Calculated properties

SiO2(101) surface (α-cristobalite) bearing 4.9 OH/nm² as single silanols, reaction O-VOCl2* + H2O → O-VCl2(OH)2* (addition across a double bond; following O-H* + VOCl3 → O-VOCl2* + HCl; the grafted V is bonded to one O of the surface), 1.63 nm² cell by transition-state theory on ωB97M-V//r²SCAN+rVV10 (remark: not checked against measurements) -> common logarithm of the rate constant in s⁻¹ for the adsorbed reactant to cross the barrier at 300 °C -0.4, common logarithm of the rate constant in s⁻¹ for the adsorbed reactant to cross the barrier at 400 °C 1.3